When substitutional molybdenum on the aluminum site in α-Al2O3 [R-3c, #167] (charge +1, spin 1, about C1 symmetry, nucleus: Al with 6 O at 1.85 to 1.97 Å, 3.28 Å from the atom with the most spin) is calculated with r2SCAN on HSE06 geometries, the quadrupole coupling eQVzz/h of ²⁷Al is 1.70 MHz and the net spin on the atom (in its Voronoi cell) is 0.006 electrons.